DFT results

Calculations on the gas-phase ligand exchange MoCl4 + SiH2Cl2 → MoHCl3 + SiHCl3 with PBE0-D3(BJ)//ωB97X-D3(BJ) (remark: not checked against measurements) yield a H(products) − H(reactants) at 298 K of 13.2 kJ mol⁻¹.

With PW6B95-D3(BJ)//ωB97X-D3(BJ), we obtain for the gas-phase oxidative addition Pt(PF3)3 + HCl → PtHCl(PF3)3 (remark: the same calculation in ωB97M-V missed its lab check on transition metals' reaction enthalpies; the path may end in a higher isomer of the product) a H(products) − H(reactants) at 298 K of -9.7 kJ mol⁻¹.